TiRhZn6 (space group P-6m2) by DFT-r2SCAN -> shear modulus 47.7 GPa, elastic modulus 127 GPa, Poisson's ratio (μ) 0.34, mass per unit volume 8.08 g/cm3, bulk modulus under hydrostatic loading 129 GPa, universal anisotropy 0.73
Ba1 O14 Sr4 U3 (space group #64) by DFT-r2SCAN -> bulk-to-shear modulus ratio 2.11, speed of sound (longitudinal) 5.00 km s⁻¹, S-wave velocity V_S 2.70 km s⁻¹, mean sound velocity v_m 3.01 km s⁻¹, θ_Debye 354 K, minimum lattice thermal conductivity 0.90 W/m-K
Cu2 La3 S6 (space group #139) by DFT-r2SCAN -> Re ε_r at 633 nm wavelength 7.9, imaginary part of the relative permittivity at 633 nm 1.4
Al5 Co1 Sc3 (space group #38) by DFT-r2SCAN -> average volume of scandium atoms by Bader partitioning 12.3 Å³, average volume of cobalt atoms by Bader partitioning 29.5 Å³, average volume of aluminum atoms by Bader partitioning 18.4 Å³
CaBe2Ge2-type GdIr2Si2 by DFT-r2SCAN -> average volume of gadolinium atoms by Bader partitioning 16.1 Å³, average volume of iridium atoms by Bader partitioning 23.3 Å³, average volume of silicon atoms by Bader partitioning 10.6 Å³
Cu1 Sc2 Zn3 (space group #25) by DFT-r2SCAN -> imaginary part of the interband dielectric function at 0.5 eV 72, imaginary part of the interband dielectric function at 0.75 eV 56, imaginary part of the interband dielectric function at 1 eV 27, imaginary part of the interband dielectric function at 1.25 eV 20, imaginary part of the interband dielectric function at 1.5 eV 17, imaginary part of the interband dielectric function at 2 eV 11
As16 Te3 (space group #166) by r2SCAN+rVV10 -> DOS(E_F) (with SOC) 0.10 per eV per atom
YRuGeSi (space group P21/m) by DFT-r2SCAN -> 11 component of the elastic stiffness tensor in Voigt notation 241 GPa, 12 component of the elastic stiffness tensor in Voigt notation 97.0 GPa, 13 component of the elastic stiffness tensor in Voigt notation 68.4 GPa, 22 component of the elastic stiffness tensor in Voigt notation 181 GPa, 23 component of the elastic stiffness tensor in Voigt notation 85.1 GPa, 33 component of the elastic stiffness tensor in Voigt notation 246 GPa